DFT results

According to HISS, a Mg–H defect pair (Mg_{Si}–H_{i}) in 4H-silicon carbide (P6_3mc) (k-type Si site, M = 2 μB (q = +1), M = 1 μB (q = 0), metastable structure at q = +1) has a configuration-coordinate difference ΔQ between the q = +1 and q = 0 equilibrium geometries of 0.96 amu^½ Å and a largest atomic displacement between the +1 and 0 charge states of 0.12 Å.

At the HISS level, Na on the Al site in w-aluminum nitride (M_tot = 2 μ_B at q = 0, M_tot = 1 μ_B at q = -1, metastable state at q = -1) shows a configuration-coordinate difference ΔQ between the q = 0 and q = -1 equilibrium geometries of 1.26 amu^½ Å and a largest atomic displacement between the 0 and -1 charge states of 0.13 Å.

At the HISS level, Si on C's site next to a vacancy of C in C (Fd-3m) (net spin 1 μB at charge +1 and 2 μB at charge 0) shows a configuration-coordinate difference ΔQ between the q = +1 and q = 0 equilibrium geometries of 0.48 amu^½ Å and a largest atomic displacement between the +1 and 0 charge states of 0.07 Å.

According to HSE06 hybrid DFT, a C–vacancy defect pair (C_{Al}–V_{O}) in corundum (alumina) (M_tot = 0 μ_B at q = +3, M_tot = 1 μ_B at q = +2, metastable state at q = +3) (remark: one charge is never the lowest (negative U)) has a configuration-coordinate difference ΔQ between the q = +3 and q = +2 equilibrium geometries of 1.82 amu^½ Å and a largest atomic displacement between the +3 and +2 charge states of 0.28 Å.

According to HISS, Ag on the Mg site in MgO (magnesium oxide) (Fm-3m) (total spin moment of 1 μB in the 0 charge state and 0 μB in the -1 charge state) has a configuration-coordinate difference ΔQ between the q = 0 and q = -1 equilibrium geometries of 1.49 amu^½ Å and a largest atomic displacement between the 0 and -1 charge states of 0.14 Å.

According to HISS, a Sc monovacancy in cubic scandium oxide (Ia-3) (at the Sc site with 6 O neighbors (average distance 2.12 Å), spin moment 1 μB in the -2 charge state and 0 μB in the -3 charge state) (remark: one charge is never the lowest (negative U)) has a configuration-coordinate difference ΔQ between the q = -2 and q = -3 equilibrium geometries of 2.00 amu^½ Å and a largest atomic displacement between the -2 and -3 charge states of 0.16 Å.

According to HSE06 hybrid DFT, interstitial O near the interface of amorphous HfO2 on amorphous In2O3 (1.1 Å into the amorphous In2O3 from interface 2, bonded to 2 In + 1 O at charge +2, bonded to 1 Hf + 3 In at charge -2) (remark: one site in one model; the glass itself may hold the carrier; includes a wider rearrangement of the stack; the defect moves or rebonds away from this site; not converged with the cell's size; its depth differs with its charge; this method missed its lab check; includes rebonding) has a configuration-coordinate difference ΔQ between the +2 and 0 charge states of 40.9 amu^½ Å.

According to HSE06 hybrid DFT, Si on Hf's site in HfZrO4 (Pc) (net spin 1 μB at charge +1 and 0 μB at charge 0) (remark: it has rearranged away from the named sites) has a configuration-coordinate difference ΔQ between the q = +1 and q = 0 equilibrium geometries of 3.51 amu^½ Å and a largest atomic displacement between the +1 and 0 charge states of 0.35 Å.

According to HISS, Al on Zn's site next to a vacancy of In in InGaZnO4 (P2/m) (with its cations ordered, on the In site with 6 O neighbours at a mean 2.19 Å, net spin 2 μB at charge 0 and 1 μB at charge -1) (remark: one charge is never the lowest (negative U); the same atoms are lower as another defect; the spin is unsure) has a configuration-coordinate difference ΔQ between the q = 0 and q = -1 equilibrium geometries of 3.66 amu^½ Å and a largest atomic displacement between the 0 and -1 charge states of 0.23 Å.

At the HSE06 hybrid DFT level, N-on-O substitutional defect near the amorphous Al2O3/amorphous In3GaZn2O8 heterointerface (0.2 Å from interface 1 in a-Al2O3, coordinated by 3 Al) (remark: one site in one model; this method missed its lab check; includes rebonding) shows a configuration-coordinate difference ΔQ between the +1 and -1 charge states of 11.9 amu^½ Å.

At the HSE06 hybrid DFT level, a N–vacancy defect pair (N_{O}–V_{Ga}) in monoclinic gallium oxide (Ga site with 4 O neighbours at a mean 1.84 Å and O site with 3 Ga neighbours at a mean 1.87 Å, magnetic moment 1 μ_B at q = +1 and 2 μ_B at q = 0, metastable configuration at q = +1) (remark: it has rearranged away from the named sites; the same atoms are lower as another defect; one charge is never the lowest (negative U)) shows a configuration-coordinate difference ΔQ between the q = +1 and q = 0 equilibrium geometries of 5.74 amu^½ Å and a largest atomic displacement between the +1 and 0 charge states of 0.79 Å.

At the HSE06 hybrid DFT level, a S–O defect pair (S_{Si}–O_{i}) in c-silicon (total spin moment of 0 μB in the +2 charge state and 1 μB in the +1 charge state) shows a configuration-coordinate difference ΔQ between the q = +2 and q = +1 equilibrium geometries of 2.48 amu^½ Å and a largest atomic displacement between the +2 and +1 charge states of 0.24 Å.